Simulation summary

r²SCAN+rVV10 run on a free-standing (101) film of 6 cation layers cut from tetragonal (P42/nmc) ZrO2, indexed on a 3.6 × 3.6 × 5.2 Å cell, with 2 H2O taken up on each face, doped with 1 Al for Zr and 1 interstitial H per 45 Å² cell, dopants in the second cation layer (remark: not checked against measurements) finished: mean effective co-ordination number of aluminum = 4.7, average nearest-neighbor bond length of Al = 1.865 Å, average Bader charge on the aluminum atoms = 2.51 e, smallest Al-to-H distance r_min = 2.26 Å, mean change of the bond vectors well away from the dopants = 0.02 Å